Calculated properties

| formula | symmetry | case | theory | remark | result |
|---|---|---|---|---|---|
| perovskite-type rubidium niobate | #38 | (001) plane strained biaxially by -4.5% | PW91 | - | calculated electronic band gap 2.31 eV |
| Al2AsSb | #160 | - | optB88-vdW | - | average electron effective mass 0.09 m0 |
| SnSi3O8 | #47 | - | PBE0@PBE | - | calculated Eg^dir 5.824 eV |
| MnCo7 | #123 | - | PBEsol | - | total magnetic moment per atom 1.86 μB per atom |
| CsKWF6 | #129 | - | PBEsol | doubtful: it includes the strain energy of another functional's geometry | heat of formation -2.53 eV atom⁻¹ |
| CrAuZn2 | #123 | - | PET-OMat-S (machine-learned potential) | not the ground state | lowest zone-center optical phonon frequency (negative if imaginary) 96.69 1/cm |
| merenskyite (palladium ditelluride) | - | (0001) plane strained biaxially by -2% | PBE | - | (0001) out-of-plane strain 2.230 % |
| BaSrO4 | #97 | - | GW (G₀W₀@PBE) | - | calculated electronic band gap 4.10 eV |